PET-OMAD-S (machine-learned potential) predicts that BeAg2SnTe4 (I-42m, no. 121) has a wavenumber of the lowest-lying optical phonon at the Brillouin zone centre (negative if imaginary) of 41.63 cm⁻¹.
AM05 gives Y2IrIn (P4/mmm) a density of states within about 0.2 eV of the Fermi energy of 0.608 states/eV per atom.